Within HSE06@PBE, a neutral selenium-on-magnesium antisite (SeMg) in kieserite-type MgH2SeO5 (space group #15) (periodic cell with 36 atoms) (remark: doubtful) is found to have a calculated maximum gap around the Fermi energy of 3.021 eV.

InGa2As3 (space group #44) was studied in HSE06@PBE, where its calculated band-gap energy equals 1.01 eV.

Within DFT-PBE, a nitrogen-on-oxygen substitution (NO) in calcite-type ScBO3 (N doping level: 8.33%) is found to have a calculated maximum gap around the Fermi energy of 2.350 eV and a calculated E_gap (HOMO-LUMO) of 0.981 eV.

WReS3Te (space group #11) was studied in rVV10, where its average volume per atom equals 20.6 Å³/atom.